DFT results

rigid-ion Morse (force field) gives MgZnGe2O6 in R3 a shear modulus (Hill average) of 89.64 GPa, a Young's modulus (Hill average) of 232.3 GPa, an elastic constant C11 of 383.4 GPa, an elastic constant C12 of 147.8 GPa, an elastic constant C13 of 88.76 GPa and an elastic constant C33 of 309.0 GPa.